DFT results

ZrTeSe (No. 1), P1 chemical order, 67% hetero-pairs | hybrid DFT (HSE06) (remark: doubtful: it includes the strain energy of another functional's geometry) | enthalpy of formation: -1.15 eV per atom
Nb₈Mo (No. 139) | hybrid DFT (HSE06) | enthalpy of formation: -0.03 eV per atom
SrLaGaO₄ (strontium lanthanum gallate) (No. 107) | DFT (r2SCAN) | enthalpy of formation: -2.99 eV per atom
SnBi2HfO6 (R3) | DFT (PBEsol) | enthalpy of formation: -1.88 eV per atom
Cu₃PSe₄ (copper selenophosphate) (No. 121) | vdW-DF3-opt1 | enthalpy of formation: -0.12 eV per atom
MnNi3 (Pmmn) | SevenNet-0 (machine-learned potential) | enthalpy of formation: -0.09 eV per atom
Au₂Ag₆Sb (No. 71) | WC (remark: doubtful: it includes the strain energy of another functional's geometry) | enthalpy of formation: 0.02 eV per atom
SrGeTe₂ (No. 123) | r2SCAN+SOC (remark: doubtful: it includes the strain energy of another functional's geometry) | enthalpy of formation: -0.88 eV per atom